Calculated properties

hexagonal Ti₂AlC (space group No. 194), helium trapped by the aluminum vacancy, 3-fold Ti-coordinated He, E_f(V_Al) included, relative to He(g) and removed Al in its elemental phase | RPBE on rescaled r2SCAN geometries (remark: not checked against measurements) | E_sol (no ZPE): 3.57 eV | solution energy including r2SCAN zero-point energy: 3.62 eV
single interstitial La atom in a-La₂Si₂O₇, q = +1, midgap Fermi level, mean over the most stable site in each supercell | DD-PBE0 on r2SCAN geometries (remark: not checked against measurements; a learned potential made the glass) | E_sol (ref. free La atom): -6.19 eV
MoN (space group Pnma), Br trapped at a vacancy of Mo, Br next to 5 Mo and 6 N, host N displaced off the lattice sites, including the vacancy's formation, Br taken from HBr with release of H2, removed Mo referred to the pure element | r2SCAN+rVV10 on rescaled r2SCAN geometries (remark: not checked against measurements; the defect's cell may have distorted, which slightly raises its energy; the small cell strains the trapped impurity, raising its energy) | E_sol (no ZPE): 7.03 eV | solution energy including r2SCAN zero-point energy: 7.05 eV
TaSi2 (space group P6222), Hf on Ta's site, rich limits set by the pure elements or spontaneous vacancies, ignoring other compounds | PBEsol on r2SCAN geometries (remark: not checked against measurements) | Hf impurity formation energy in the Ta-rich limit, referenced to bulk Hf: -0.11 eV | Hf impurity formation energy in the Si-rich limit, referenced to bulk Hf: -1.86 eV
single interstitial Sn atom in a-Zr₂Al₂O₇, charge state 0, ground-state site in each structural model, averaged over models | PBEsol on r2SCAN geometries (remark: not checked against measurements; a learned potential made the glass; charge or spin leaves the guest in some cells) | solution energy referenced to bulk Sn: 2.63 eV | E_sol (ref. free Sn atom): -0.94 eV
cubic Ni₃Si (space group No. 221), Geᵢ center | PBEsol on r2SCAN geometries (remark: not checked against measurements; it pushes an atom of Si off its site) | solution energy of Ge relative to bulk Ge: 3.68 eV
WC (space group P-6m2), In on W's site, rich limits set by the pure elements or spontaneous vacancies, ignoring other compounds | optB86b-vdW on r2SCAN geometries (remark: not checked against measurements) | In impurity formation energy in the W-rich limit, referenced to bulk In: 5.94 eV | In impurity formation energy in the C-rich limit, referenced to bulk In: 5.45 eV
cubic Al₃Sc (space group No. 221), Os(Al) center, chemical-potential range limited by precipitation of the pure elements or by vacancies forming spontaneously, without other compounds as competing phases | RPBE on r2SCAN geometries (remark: not checked against measurements) | Os impurity formation energy in the Al-rich limit, referenced to bulk Os: -0.14 eV | Os impurity formation energy in the Sc-rich limit, referenced to bulk Os: -0.72 eV
an extra Fe atom in amorphous HfO2, charge 0, mean over cells' lowest sites | r2SCAN+rVV10 on r2SCAN geometries (remark: not checked against measurements; a learned potential made the glass; charge or spin leaves the guest in some cells; the glass settled further in some cells) | solution energy referenced to bulk Fe: 2.23 eV | E_sol (ref. free Fe atom): -2.65 eV
cubic ScAl (space group No. 221), boron trapped by the aluminum vacancy, B coordinated by 8 Sc and 6 Al, vacancy formation energy included, B from B₂H₆ releasing H₂, removed Al referenced to elemental Al | PBEsol on rescaled r2SCAN geometries (remark: not checked against measurements) | E_sol (no ZPE): 1.73 eV | solution energy including r2SCAN zero-point energy: 1.34 eV
orthorhombic ZrSi₂ (space group No. 63), Pᵢ center, ground-state site, P source gas: P2 | PBEsol on rescaled r2SCAN geometries (remark: not checked against measurements) | E_sol (no ZPE): 1.74 eV | solution energy including r2SCAN zero-point energy: 1.77 eV
tetragonal TiAlN₂ (space group No. 141), bromine trapped by the titanium vacancy, Br next to 6 N, 3 Ti and 1 Al, one Al atom on a site of Ti after leaving its own, vacancy formation included, Br reservoir Br₂ gas, removed Ti relative to elemental Ti | DFT-r2SCAN (remark: not checked against measurements) | E_sol (no ZPE): 10.02 eV | ZPE-corrected solution energy: 10.05 eV
tetragonal W₂N (space group No. 141), Cr(W) center | RPBE on r2SCAN geometries (remark: not checked against measurements; the host's order may not be its lowest) | dissolution energy of Cr with elemental bulk Cr and W as reference states: -0.50 eV
cubic NbC (space group No. 225), Be(C) center | PBEsol on r2SCAN geometries (remark: not checked against measurements; the ideal crystal is unstable in this method) | Be impurity formation energy, referenced to bulk Be and diamond: 1.50 eV
tetragonal Ta₄N₃ (space group No. 139), Au(Ta) center, vacancy-ordered rock-salt structure, lowest-energy inequivalent site | PBEsol on r2SCAN geometries (remark: not checked against measurements) | dissolution energy of Au with elemental bulk Au and Ta as reference states: 3.48 eV
hexagonal Zr (space group No. 194), C–vacancy complex, C 6-fold coordinated to Zr, vacancy creation included, relative to C in diamond | DFT-r2SCAN (remark: not checked against measurements; a site further from the vacancy may bind it more) | E_sol (no ZPE): 0.38 eV